## five-coordinate site of GaF₃(011̄2), reaction Ga* + 3 F* + H2(g) → Ga vacancy + GaHF2(g) + HF(g) at a top Ga atom (originally bonded to 5 F), 2.01 nm² cell
ωB97M-V//r²SCAN+rVV10 results
remark: r2SCAN+rVV10 missed its lab check on which materials etch
overall reaction energy per removed atom: 4.76 eV

## dried amorphous SiO2, with strained, exposed Si and 1.4 free OH per nm², surface Si atom (bonded to 4 O, and to O of the adsorbate; 1.5 Å below the adsorbate-free surface's top heavy atom) beside intact adsorbed SiPh(OMe)3, coverage 0.69 per nm²
HSE06 ΔSCF on r²SCAN+rVV10 geometries results
remark: its lab check passed, but had no case like this; one small patch, and a learned potential made the glass; the surface is metastable, as it has a lower form; at best metastable, as a reacted form is lower
Si 2p3/2 BE (vs. E_vac of the adsorbate-free surface, one-point calibration to experiment): 109.50 eV
Si 2p3/2 core-level shift with respect to the substrate line: 0.65 eV

## Ru₂Al₃ [I4/mmm], chemical (antisite) disorder, long-range order parameter 0.90, where 1 is ordered and 0 random, begun with parallel moments
DFT-PBEsol results
remark: relaxed without spin
mean absolute local magnetic moment: 0.01 Bohr magnetons
maximum absolute atomic magnetic moment: 1.15 Bohr magnetons

## monoclinic zirconium oxide, defect pair of a Ga-on-Zr substitution and a Si-on-Zr substitution, charge 0, spin 1/2, about C1 symmetry, nucleus: Ga with 6 O at 1.92 to 2.10 Å, part of the defect, 4.93 Å from the atom with the most spin
DD-PBE0 on HSE06 geometries results
remark: a lower, rearranged state exists
⁶⁹Ga quadrupolar coupling constant CQ: 20.6 MHz
spin-up minus spin-down electron count in the atom's Voronoi cell: 0.000 electrons

## Ta2C [P-3m1], Zn on C's site
RPBE on r²SCAN geometries results
remark: not checked against measurements
solution energy of Zn relative to bulk Zn and diamond: 6.12 eV

## bare TiN(100), one impact of a neutral 5 eV H atom, incident along the normal, aimed at a point 0.1 Å from the highest Ti atom, on a line that passes 0.10 Å from Ti 0.2 Å below the top and 0.10 Å from N 2.2 Å below the top, slab at 0 K, at the moment of the greatest force on the projectile
r²SCAN+rVV10 on r²SCAN geometries results
remark: not checked against measurements; one trajectory, not a mean; leaves out the loss to the electrons, which may be larger
relative potential energy (reference: substrate at rest, projectile far from the surface): 4.86 eV

## a-In-Ga-O (cation ratio In:Ga = 3:1), In atom (bonded to 6 O at 2.16 to 2.28 Å), defect-free, quenched sample 5
r²SCAN with semicore states results
remark: such values missed their lab check, which had only other elements; a learned potential made the glass
quadrupole coupling constant C_Q of ¹¹⁵In: 104 MHz

## hafnium mononitride [Fm3̄m], Cr dissolved, rich limits set by the pure elements or spontaneous vacancies, ignoring other compounds
RPBE on r²SCAN geometries results
remark: not checked against measurements
equilibrium activation energy for diffusion by the interstitial mechanism, relative to its most stable site (Hf-rich limit): 6.40 eV
equilibrium activation energy for diffusion by the interstitial mechanism, relative to its most stable site (N-rich limit): 7.17 eV

## WC [P-6m2], He migration by the interstitial mechanism, in the fastest direction, along [001]
r²SCAN+rVV10 + harmonic transition-state theory on rescaled r²SCAN geometries and vibrations results
remark: not checked against measurements
log10 of the diffusion coefficient in m²/s at 100 °C: -22.9
log10 of the diffusion coefficient in m²/s at 400 °C: -15.5
log10 of the diffusion coefficient in m²/s at 800 °C: -12.0
apparent activation energy of the diffusion coefficient at 400 °C: 1.23 eV
common logarithm of the diffusion frequency factor D₀ in m²/s at 400 °C: -6.3

## zirconium orthosilicate [I4₁/amd], defect pair of an O vacancy and a H interstitial, charge 0, spin 1/2, about Cs symmetry, nucleus: Si with 1 H at 1.47 Å and 3 O at 1.61 to 1.62 Å, 3.2 Å from the atom with the most spin
DFT-HSE06 results
remark: this charge is never the stable one; the isotropic part lacks core polarization
²⁹Si isotropic hyperfine coupling constant: -226 MHz
A_dip(²⁹Si) (A∥ = A_iso + 2A_dip): -5.86 MHz

## Cl_Se-doped wurtzite CdSe (P63mc, 6.25% of Se sites, 1.1×10²¹ cm⁻³), periodic array of neutral dopants, at the undoped r2SCAN+rVV10 lattice, no spin-orbit coupling
TASK on r²SCAN geometries results
remark: the same calculation in HSE06 missed its lab check
computed electron-induced band gap change in the pristine host (jellium model, equal carrier density): -0.087 eV
upward shift of the absorption onset energy (pristine host, same electron density, uniform neutralising background): 1.340 eV
electron effective mass from the plasma frequency (undoped host in jellium, same n): 0.468 m_e
intraband plasma frequency of the pure host at equal electron doping with a homogeneous neutralizing background: 1.80 eV

## gas-phase oxidative addition Ru(acac)2(CO) + N2H4 → Ru(acac)2(NH2)2(CO), acac: acetylacetonate
transition-state theory with Eckart tunneling on PW6B95-D3(BJ)//ωB97X-D3(BJ) results
remark: the same calculation in ωB97M-V missed its lab check on rates; spin-contaminated; may be far slower at low pressure; the pair may be trapped as a complex
log10 k at 100 °C (high-pressure limit, k in cm³ molecule⁻¹ s⁻¹): -31.0
log10 k at 200 °C (high-pressure limit, k in cm³ molecule⁻¹ s⁻¹): -27.5
log10 k at 300 °C (high-pressure limit, k in cm³ molecule⁻¹ s⁻¹): -25.1
log10 k at 400 °C (high-pressure limit, k in cm³ molecule⁻¹ s⁻¹): -23.4

## amorphous In-Ga oxide (In:Ga = 1:2), O atom (bonded to 1 In and 2 Ga; 2.91 Å from the defect) at an O vacancy (charge +2; the missing O was bonded to 3 Ga; nearest metals Ga at 1.9 Å, Ga at 2.2 Å, Ga at 2.6 Å, In at 2.8 Å and Ga at 3.1 Å)
DFT-r2SCAN results
remark: such values missed their lab check; a learned potential made the glass; includes a lasting rearrangement of the glass; the sign means little, as η is near 1
NQCC C_Q for ¹⁷O: -4.00 MHz
η (EFG): 0.90

## sapphire (aluminium oxide), Tc-on-Al substitution, charge +1, spin 3/2, about C3 symmetry, nucleus: Al with 6 O at 1.85 to 1.97 Å, 3.3 Å from the atom with the most spin, mean of 3 alike
r²SCAN on HSE06 geometries results
remark: the isotropic part lacks core polarization
isotropic hyperfine parameter a for ²⁷Al: 4.76 MHz
²⁷Al dipolar hyperfine coupling b (A∥ = a_iso + 2b): 0.79 MHz

## hydroxyl-terminated beta-Ga₂O₃ (010) surface carrying 5.8 OH/nm² at terminal sites and 5.8 OH/nm² at bridging sites, surface Ga atom (bonded to 4 O, and to O of the adsorbate; 1.9 Å below the adsorbate-free surface's top heavy atom) beside the adsorbed product of the step OH* + H2O2 → OOH* + H2O, coverage 0.73 per nm²
r²SCAN on r²SCAN+rVV10 geometries results
remark: the product may have lower forms
Bader charge on Ga in the ground state: 1.94 e
Q_Bader of Ga (final state, incl. core-hole charge): 2.32 e

## elemental silicon, defect pair of a substitutional Au atom and a Mn interstitial, charge +1, spin 3/2, about C3v symmetry, nucleus: Si with 4 Si at 2.35 to 2.42 Å and 1 Mn at 2.77 Å, 2.77 Å from the atom with the most spin, mean of 3 alike
DFT-HSE06 results
remark: may be spin-contaminated; sensitive to the k-mesh
spin-up minus spin-down electron count in the atom's Voronoi cell: 0.024 electrons
Ns↑ − Ns↓ in the atom's PAW sphere: 0.002 electrons
l = 1 component of the spin population in the atom's PAW sphere: 0.007 electrons
d contribution to the site's PAW-sphere spin magnetisation: 0.001 electrons

## HO₂⁻ oxidation of the Si–H bond in SiH(NH₂)₂-H in water (cluster model of H-rich nitride or polysilazane), 3 further explicit waters, etchant at 1 mol/L, multistep oxidation
B3LYP-D4/C-PCM results
remark: this method missed its lab check; probably overstates the barrier, as another protonated group would leave first
free energy difference at 25 °C between the two points that fix the ωB97M-V barrier (upper minus lower): 61.5 kJ/mol

## bare (110) face of InP, I atom (in H2ISi; bonded to Si, and to In of the surface) of reacted SiH2I2 (split into H2ISi (on In and P) and I (on In)), coverage 0.68 per nm²
PBEsol ΔSCF on r²SCAN+rVV10 geometries results
remark: not checked against measurements; other products may be lower
I 3d5/2 XPS chemical shift referenced to the I atom bonded to Si in the free SiH₂I₂ molecule: -1.21 eV

## InGaZnO4 (R3m) with Pb on 11.1% of the Ga sites (1.4×10²¹ cm⁻³), crystal with Ga and Zn in separate layers, periodic array of neutral dopants, at the undoped r2SCAN lattice, no spin-orbit coupling
HSE06 on r²SCAN geometries results
remark: not checked against measurements
VBM energy of the doped crystal relative to the pristine VBM, after alignment at the host cores: 0.017 eV
fraction of spectral weight preserved at the valence band edge: 95 %
proportion of the VBM wavefunction residing on Pb: 0.1 %
exchange splitting of the valence band maximum (minority minus majority spin): 0.018 eV

## lone W adatom on the Au-alloyed Cu(111) surface, with Au in 25% of top-layer sites
r²SCAN+rVV10 results
remark: the added element's arrangement is assumed
nearest Cu neighbor distance in the transition-state geometry of the most favorable hop: 2.34 Å
Δz from the clean surface's topmost atom, at the saddle point of the hop with the lowest activation energy: 1.71 Å
QTAIM (Bader) charge at the saddle point of the lowest-barrier hop: 0.47 e
absolute Hirshfeld spin moment of the adatom at the saddle point of the easiest hop: 3.64 Bohr magnetons

## rutile stannic oxide [P4₂/mnm], Zn-on-Sn substitution, charge -1, spin 1/2, about Cs symmetry, nucleus: Sn with 6 O at 2.06 to 2.07 Å, 4.8 Å from the atom with the most spin, mean of 2 alike
DFT-HSE06 results
remark: the isotropic part lacks core polarization
smallest-magnitude principal value of the ¹¹⁹Sn hyperfine tensor: 10.9 MHz
A(¹¹⁹Sn) principal value (middle in magnitude): 13.1 MHz
tin-119 hyperfine tensor eigenvalue with the largest absolute value: 13.2 MHz

## gaseous TiCl4(NMe3), name: tetrachloro(trimethylamine)titanium
binary-encounter-Bethe (BEB) theory on G0W0 levels//ωB97X-D3(BJ) results
remark: not checked against measurements
peak value of the total electron ionisation cross-section Q_ion: 28.6 Å²
E(σ_max) for electron-impact ionization: 72 eV

## the gas-phase dissociation Ru(acac)2(cod)⁻ → Ru(acac)(cod)⁻ + acac, acac: acetylacetonato, cod: 1,5-cyclooctadiene
ωB97M-V//ωB97X-D3(BJ) results
remark: not checked against measurements
dissociation energy D_0: 2.70 eV

## Ga vacancy near the interface of SiO₂ on polar Al₀.₂₅Ga₀.₇₅N, 5.8 Å into the Al0.25Ga0.75N from interface 1, the metal face, (0001), of Al0.25Ga0.75N against SiO2, at a site bonded to 4 N
DFT-r2SCAN results
remark: one site in one model; one charge is only metastable; the defect moves or rebonds away from this site; a broken-symmetry spin state; the same calculation in HSE06 missed its lab check
E(+2/+1) − EV, with EV of Al₀.₂₅Ga₀.₇₅N: -0.22 eV

## zirconium boride [P6/mmm], Cl bound to the Zr vacancy, Cl next to 4 B and 2 Zr, including the vacancy's formation, Cl taken from HCl with release of H2, removed Zr referred to the pure element
PBEsol on rescaled r²SCAN geometries results
remark: not checked against measurements
solution energy E_sol excluding zero-point energy: 9.83 eV
solution energy E_sol with r²SCAN ZPE: 9.83 eV

## a single In adatom on Ta(100)
transition-state theory on r²SCAN+rVV10 results
remark: this method missed its lab check on barriers
rate constant k_hop(25 °C) per path, easiest direction: 0.00028 s⁻¹
rate constant k_hop(100 °C) per path, easiest direction: 0.48 s⁻¹
rate constant k_hop(250 °C) per path, easiest direction: 2300 s⁻¹
rate constant k_hop(400 °C) per path, easiest direction: 250000 s⁻¹

## H interstitial in amorphous In-Ga-Sn-O (In:Ga:Sn = 1:1:1), mean over sites
HISS + transition-state theory with r²SCAN prefactors results
remark: a learned potential made the glass; not checked against measurements; in r2SCAN it would probably ionise first at some sites
log10 of the hop rate (s⁻¹) for the lowest-barrier H jump between metal atoms, charge state -1, 100 °C: 2.9
log10 of the hop rate (s⁻¹) for the lowest-barrier H jump between metal atoms, charge state -1, 250 °C: 5.9
log10 of the hop rate (s⁻¹) for the lowest-barrier H jump between metal atoms, charge state -1, 400 °C: 7.6

## gold [Fm3̄m], lanthanum on a gold site at a coherent twin boundary (CTB) on (111)
r²SCAN (VASP) results
ΔV_rel at a site remote from the fault plane: 16.5 Å3

## first intermediate in the aqueous cleavage of the Ge-O bond of Ge(OH)3-OSiH3 (a cluster model of SiGe's oxide) by H3PO4, 4 further explicit waters, etchant at 1 mol/L, associative path; at this point: adduct
B3LYP-D4/C-PCM results
Ge(central)–O(leaving) bond length: 1.844 Å

## TiB2 [P6/mmm], In on B's site
RPBE on r²SCAN geometries results
remark: not checked against measurements; may not be converged with the cell's size
dissolution energy of In with elemental bulk In and B as reference states: 8.65 eV

## gaseous LaH(NMe2)2, name: bis(dimethylamido)hydridolanthanum
binary-encounter-Bethe (BEB) theory on G0W0 levels//ωB97X-D3(BJ) results
remark: not checked against measurements
electron-impact ionisation rate coefficient for Maxwellian electrons at kT = 2 eV: 1.7e-15 m³/s
electron-impact ionisation rate coefficient for Maxwellian electrons at kT = 3 eV: 9.6e-15 m³/s
electron-impact ionisation rate coefficient for Maxwellian electrons at kT = 5 eV: 4.7e-14 m³/s
electron-impact ionisation rate coefficient for Maxwellian electrons at kT = 10 eV: 2e-13 m³/s

## product-side complex in the gas-phase protolytic ligand exchange Rh(CH₃O)F₅ + CH₃OH → Rh(CH₃O)₂F₄ + HF, doublet
ωB97M-V//ωB97X-D3(BJ) results
remark: not checked against measurements; spin-contaminated; a ground state's spin is unsure
H_rel (298 K, separated reactants as zero): -158.5 kJ/mol